We ran ωB97M-V/C-PCM//B3LYP-D4 on aqueous Si-O hydrolysis of low-k OSG (cluster model Si(CH3)(OH)2-OSiH3) (extra explicit H2O: 3, medium: pure water, mechanism: associative) (remark: this method missed its lab check) and found that its relative Gibbs energy of the pre-reactive complex (25 °C, separated reactants as zero) is 11.5 kJ mol⁻¹, its relative Gibbs energy of the intermediate adduct (25 °C, separated reactants taken as zero) is 113.4 kJ mol⁻¹ and its Gibbs free energy change from the separated reactants to the product complex at 25 °C is 26.9 kJ mol⁻¹.

When Si-F cleavage by OH⁻(aq) in Si(OH)3-F (with 3 extra explicit water molecules and 1 M etchant, via an associative route) is calculated with ωB97M-V/SMD//B3LYP-D4 (remark: this method missed its lab check), the relative Gibbs energy of the pre-reactive complex (25 °C, separated reactants as zero) is -24.2 kJ mol⁻¹, the Gibbs free energy of the first transition state (Si-O bond formation and 2 H transfers) relative to the separated reactants at 25 °C is 23.6 kJ mol⁻¹, the relative Gibbs energy of the intermediate adduct (25 °C, separated reactants taken as zero) is -21.9 kJ mol⁻¹, the G_rel(TS2) at 25 °C (Si–F bond rupture, isolated reactants = 0) is -14.8 kJ mol⁻¹ and the Gibbs free energy change from the separated reactants to the product complex at 25 °C is -40.4 kJ mol⁻¹.

When H3PO4-mediated aqueous Si–O bond hydrolysis in the Si(NH2)(OH)2-OSiH3 cluster model of SiO_xN_y (with 3 extra explicit water molecules and 1 M etchant, via an associative route) is calculated with r2SCAN-D4/SMD//B3LYP-D4 (remark: this method missed its lab check), the relative Gibbs energy of the pre-reactive complex (25 °C, separated reactants as zero) is -8.8 kJ mol⁻¹, the Gibbs energy of activation Δ‡G for TS1 measured from the isolated reactants (formation of the Si-O bond, 25 °C) is 5.8 kJ mol⁻¹, the Gibbs free energy at 25 °C of adduct intermediate Int1 referenced to the infinitely separated reactants is -3.0 kJ mol⁻¹, the Gibbs free energy change from the separated reactants to the second intermediate, an adduct, at 25 °C is -11.3 kJ mol⁻¹, the Gibbs free energy of the third intermediate (adduct) relative to the separated reactants at 25 °C is 8.5 kJ mol⁻¹ and the relative Gibbs energy of TS4 (Si-O bond breaking, 25 °C, separated reactants set to zero) is 30.8 kJ mol⁻¹.

We ran ωB97M-V/SMD//B3LYP-D4 on aqueous-phase Si–N bond rupture by the HF2⁻ ion at a corner Si(OH)-NH linkage (silicon nitride modelled as a Si4(NH)6 cage with H on its other corners) (extra explicit H2O: 3, etchant: 1 mol/L, pathway: direct, no adduct) (remark: this method missed its lab check) and found that its relative Gibbs energy of the pre-reactive complex (25 °C, separated reactants as zero) is 13.1 kJ mol⁻¹, its ΔG(separated reactants → TS, 25 °C) for concerted Si–F formation and Si–N cleavage is 37.0 kJ mol⁻¹ and its Gibbs free energy change from the separated reactants to the product complex at 25 °C is -100.8 kJ mol⁻¹.

We ran ωB97M-V/SMD//B3LYP-D4 on the aqueous cleavage of the Si-O bond of Si(OH)3-OAs(OH)2 (a cluster model of arsenic-doped oxide) by F⁻ (with 3 extra explicit water molecules and 1 M etchant, via an associative route) (remark: this method missed its lab check) and found that its relative Gibbs energy of the pre-reactive complex (25 °C, separated reactants as zero) is 12.4 kJ mol⁻¹, its Gibbs energy of activation Δ‡G for TS1 measured from the isolated reactants (formation of the Si-F bond, 25 °C) is 40.0 kJ mol⁻¹, its relative Gibbs energy of the intermediate adduct (25 °C, separated reactants taken as zero) is 25.4 kJ mol⁻¹, its G_rel(TS2) at 25 °C (Si–O bond rupture, isolated reactants = 0) is 42.4 kJ mol⁻¹ and its Gibbs free energy change from the separated reactants to the product complex at 25 °C is 29.1 kJ mol⁻¹.

When the Si–O bond-breaking reaction in H2SO4-assisted aqueous hydrolysis of a low-k organosilicate, modeled by the Si(OSiH3)2(CH3)-OSiH3 cluster (microsolvated by 3 additional H2O, c(preassociated etchant) = 1 mol/L, associative path) is calculated with LC-ωPBE-D3(BJ)/SMD//B3LYP-D4 (remark: this method missed its lab check), the relative Gibbs energy of the pre-reactive complex (25 °C, separated reactants as zero) is 25.9 kJ mol⁻¹, the relative Gibbs energy of the intermediate adduct (25 °C, separated reactants taken as zero) is 80.8 kJ mol⁻¹, the Gibbs free energy of TS2 (Si–O bond cleavage with H transfer) relative to the separated reactants at 25 °C is 82.8 kJ mol⁻¹ and the Gibbs free energy change from the separated reactants to the product complex at 25 °C is 38.6 kJ mol⁻¹.

We ran ωB97M-V/C-PCM//B3LYP-D4 on InCl2(H2O)–PH2 + H2O (aqueous In–P cleavage, InP cluster model) (microsolvated by 3 additional waters, hydrolysis in pure water) (remark: this method missed its lab check; includes the metal's uptake of water; the metal may hold too few waters) and found that its relative Gibbs energy of the pre-reactive complex (25 °C, separated reactants as zero) is 0.1 kJ mol⁻¹, its Gibbs free energy of the first transition state (H transfer) relative to the separated reactants at 25 °C is 79.5 kJ mol⁻¹, its relative Gibbs free energy of the intermediate at 25 °C (bond not yet cleaved, nothing new on the metal centre apart from water, separated reactants = 0) is 13.5 kJ mol⁻¹, its G_rel(TS2) at 25 °C (In–P bond rupture, isolated reactants = 0) is 27.7 kJ mol⁻¹ and its Gibbs free energy change from the separated reactants to the product complex at 25 °C is 25.0 kJ mol⁻¹.

We ran r2SCAN-D4/SMD//B3LYP-D4 on the aqueous cleavage of the Si-N bond of Si(OH)2-NH in the ring Si(OH)2NH(SiH2NH)2 (a cluster model of silicon nitride) by HF with H3O⁺ (microsolvated by 3 additional H2O, c(preassociated etchant) = 1 mol/L, associative path) (remark: this method missed its lab check) and found that its relative Gibbs energy of the pre-reactive complex (25 °C, separated reactants as zero) is 2.6 kJ mol⁻¹, its Gibbs energy of activation Δ‡G for TS1 measured from the isolated reactants (formation of the Si-F bond, 25 °C) is 22.7 kJ mol⁻¹, its Gibbs free energy at 25 °C of adduct intermediate Int1 referenced to the infinitely separated reactants is -18.9 kJ mol⁻¹, its G(TS2) − G(separated reactants) for H transfer at 25 °C is -19.9 kJ mol⁻¹, its Gibbs free energy change from the separated reactants to the second intermediate, an adduct, at 25 °C is -27.3 kJ mol⁻¹ and its Gibbs free energy change from the separated reactants to the product complex at 25 °C is -82.7 kJ mol⁻¹.

We ran ωB97M-V/C-PCM//B3LYP-D4 on the aqueous cleavage of the Ge-Ge bond of GeH2(GeH3)-GeH3 (a cluster model of germanium) by F⁻ with NH4⁺ (3 additional explicit water molecules, 1 M preassociated etchant, direct pathway without adduct formation) (remark: this method missed its lab check) and found that its relative Gibbs energy of the pre-reactive complex (25 °C, separated reactants as zero) is 44.5 kJ mol⁻¹, its Gibbs energy of the first intermediate relative to the separated reactants (with the bond broken and a new group on the center, 25 °C) is 137.1 kJ/mol, its relative free energy of the bond-cleaved second intermediate bearing a new group on its center (25 °C, sum of isolated reactants set to zero) is 141.3 kJ mol⁻¹, its Gibbs energy ΔG of transition state 3 (hydrogen transfer step) with respect to infinitely separated reactants at 25 °C is 150.8 kJ mol⁻¹ and its Gibbs free energy change from the separated reactants to the product complex at 25 °C is 69.5 kJ mol⁻¹.

When the aqueous cleavage of the Sn-O bond of Sn(OH)3-OSn(OH)3 (a cluster model of SnO2) by HF (2 further explicit waters, etchant at 1 mol/L, a path on which the metal first binds the new group) is calculated with PBE0-D3(BJ)/SMD//B3LYP-D4 (remark: this method missed its lab check; includes the metal's uptake of water; the metal may hold too few waters; forms with a further bridge, which can be much lower, were left out), the relative Gibbs energy of the pre-reactive complex (25 °C, separated reactants as zero) is -26.5 kJ mol⁻¹, the activation free energy ΔG‡ from the isolated reactants to TS1 at 25 °C (H transfer with formation of the Sn-F bond) is -20.6 kJ mol⁻¹, the G_rel of the intermediate after coordination of a new non-water ligand to the metal and before bond cleavage (25 °C, reference: separated reactants) is -81.2 kJ mol⁻¹, the G_rel(TS2) at 25 °C (Sn–O bond rupture, isolated reactants = 0) is -41.7 kJ mol⁻¹ and the Gibbs free energy change from the separated reactants to the product complex at 25 °C is -49.2 kJ mol⁻¹.

When the aqueous cleavage of the Si-O bond of Si(OH)3-OSiH3 (a cluster model of SiO2) by water (helped by F⁻) (3 further explicit waters, etchant at 1 mol/L, associative path) is calculated with LC-ωPBE-D3(BJ)/SMD//B3LYP-D4 (remark: this method missed its lab check), the relative Gibbs energy of the pre-reactive complex (25 °C, separated reactants as zero) is 12.2 kJ mol⁻¹, the activation free energy ΔG‡ from the isolated reactants to TS1 at 25 °C (H transfer with formation of the Si-O bond) is 73.7 kJ mol⁻¹, the relative Gibbs energy of the intermediate adduct (25 °C, separated reactants taken as zero) is 54.2 kJ mol⁻¹, the Gibbs free energy of TS2 (Si–O bond cleavage with H transfer) relative to the separated reactants at 25 °C is 71.7 kJ mol⁻¹ and the Gibbs free energy change from the separated reactants to the product complex at 25 °C is 20.3 kJ mol⁻¹.

We ran LC-ωPBE-D3(BJ)/SMD//B3LYP-D4 on Si-Ge bond oxidation in SiGe (modeled as a SiH(SiH3)2-GeH3 cluster) by peracetic acid (PAA) in aqueous solution (concerted oxidation with 3 additional explicit waters, etchant concentration 1 mol L⁻¹) (remark: this method missed its lab check) and found that its relative Gibbs energy of the pre-reactive complex (25 °C, separated reactants as zero) is 20.2 kJ mol⁻¹, its Gibbs energy of the transition state relative to the separated reactants (Si-O forms, Ge-O forms, Si-Ge breaks, O-O breaks and 2 H transfers, 25 °C) is 145.7 kJ/mol and its Gibbs free energy change from the separated reactants to the product complex at 25 °C is -386.2 kJ mol⁻¹.

When the reaction of HCl with the Si native oxide cluster model Si(OSiH3)3-H in water, breaking the Si–H bond (3 additional explicit water molecules, 1 M preassociated etchant, direct pathway without adduct formation) is calculated with LC-ωPBE-D3(BJ)/SMD//B3LYP-D4 (remark: this method missed its lab check), the relative Gibbs energy of the pre-reactive complex (25 °C, separated reactants as zero) is 29.5 kJ mol⁻¹, the ΔG‡ vs. separated reactants (Si–Cl formation, Si–H cleavage, 2 H transfers, 25 °C) is 130.6 kJ mol⁻¹ and the Gibbs free energy change from the separated reactants to the product complex at 25 °C is -20.5 kJ mol⁻¹.

When the aqueous cleavage of the Hf-O bond of Hf(OH)3-OHf(OH)3 (a cluster model of HfO2) by HF2⁻ with NH4⁺ (3 further explicit waters, etchant at 1 mol/L, its parts already together, a path on which the metal first binds the new group) is calculated with r2SCAN-D4/SMD//B3LYP-D4 (remark: this method missed its lab check; includes the metal's uptake of water; the metal may hold too few waters; forms with a further bridge, which can be much lower, were left out), the relative Gibbs energy of the pre-reactive complex (25 °C, separated reactants as zero) is -82.7 kJ mol⁻¹, the Gibbs energy of activation Δ‡G for TS1 measured from the isolated reactants (formation of the Hf-F bond, 25 °C) is -66.9 kJ mol⁻¹, the G_rel of the intermediate after coordination of a new non-water ligand to the metal and before bond cleavage (25 °C, reference: separated reactants) is -160.4 kJ mol⁻¹, the G_rel(TS2) at 25 °C (Hf–O bond rupture, isolated reactants = 0) is -93.4 kJ mol⁻¹ and the Gibbs free energy change from the separated reactants to the product complex at 25 °C is -122.4 kJ mol⁻¹.

When the aqueous cleavage of the Si-O bond of Si(CH3)3-OSiH3 (a cluster model of a low-k organosilicate) by H2O2 (keeping its O-O bond) (with 3 extra explicit water molecules and 1 M etchant, via an associative route) is calculated with LC-ωPBE-D3(BJ)/SMD//B3LYP-D4 (remark: this method missed its lab check), the relative Gibbs energy of the pre-reactive complex (25 °C, separated reactants as zero) is 29.6 kJ mol⁻¹, the relative Gibbs energy of the intermediate adduct (25 °C, separated reactants taken as zero) is 140.3 kJ mol⁻¹ and the Gibbs free energy change from the separated reactants to the product complex at 25 °C is 47.0 kJ mol⁻¹.

When the wet-etch step in which H3PO4 in water breaks the Si-O bond of the SiO2 cluster model Si(OSiH3)2(OH)-OSiH3 (with 3 extra explicit water molecules and 1 M etchant, via an associative route) is calculated with ωB97M-V/SMD//B3LYP-D4 (remark: this method missed its lab check), the relative Gibbs energy of the pre-reactive complex (25 °C, separated reactants as zero) is 24.5 kJ mol⁻¹, the relative Gibbs energy of the intermediate adduct (25 °C, separated reactants taken as zero) is 73.2 kJ mol⁻¹, the G_rel(TS2) at 25 °C (Si–O bond rupture, isolated reactants = 0) is 74.6 kJ mol⁻¹ and the Gibbs free energy change from the separated reactants to the product complex at 25 °C is 32.6 kJ mol⁻¹.